Crystal; Symmetry; Case; Functional; Remark; ΔEf [eV]
rhombohedral C₅Ta₂Ti₂W; R3m; Cᵢ[0] center, relative to the pure elements, supercell of 40 atoms; OFR2; doubtful: it includes the strain energy of another functional's geometry; 5.04
orthorhombic FrHO; Cmc2₁; V_O[0] center, relative to the pure elements, supercell of 36 atoms; DFT-r2SCAN; doubtful: it includes the strain energy of another functional's geometry; 3.88
trigonal Hf₂PtS₄Se₂; P3m1; V_S[0] center (site 4 of 4), relative to the pure elements, supercell of 36 atoms; optB88-vdW; doubtful: it includes the strain energy of another functional's geometry; 4.43
D03 Mg₃Y; -; V_Y[0] center, 32-atom cell, Y-rich growth conditions; DFT (LDA); doubtful: it includes the strain energy of another functional's geometry; 0.80
trigonal Al₂C₄Ta₃Zr₃; P3m1; V_Ta[0] center (site 1 of 3), relative to the pure elements, supercell of 36 atoms; DFT-HSE06; doubtful: it includes the strain energy of another functional's geometry; 4.33
Na2PbMnCl6; R3; neutral Na vacancy (site 1 of 2), 30-atom cell, from the pure elements; PET-OMat-S (machine-learned potential); -; 3.20
orthorhombic barium indate (Ba₂In₂O₅); Pmm2; V_O[0] center (site 4 of 4), relative to the pure elements, supercell of 36 atoms; r2SCAN+rVV10; doubtful: it includes the strain energy of another functional's geometry; 3.03
trigonal AlFeH₆Na; P312; Oᵢ[0] center, relative to the pure elements, supercell of 72 atoms; DFT (LDA); doubtful: it includes the strain energy of another functional's geometry; -2.53
In3BiTe4; I4/mmm; neutral Bi vacancy, 32-atom cell, from the pure elements; PET-OMat-S (machine-learned potential); -; 0.02
PdCu2In; P4/mmm; neutral Cu vacancy, 32-atom cell, from the pure elements; DFT-HSE06; doubtful: it includes the strain energy of another functional's geometry; 0.51
tetragonal Au₄BiIn₂Sb; I4/mmm; Au_Sb[0] center, relative to the pure elements, supercell of 32 atoms; DFT-PBEsol; doubtful: it relaxed to a cell whose proportions differ from the given one's by over 8%; 0.66
tetragonal AlMgZr₂; P4/mmm; V_Zr[0] center, relative to the pure elements, supercell of 36 atoms; DFT-r2SCAN; -; 2.15